Within PET-OMAD-S+D3(BJ) (machine-learned potential), GaAg$_2$BTe$_3$Se [P1] is found to have an energy of mixing from Ag2GaBSe4 and Ag2GaBTe4 in the I-4 structure of 4.765 meV/atom.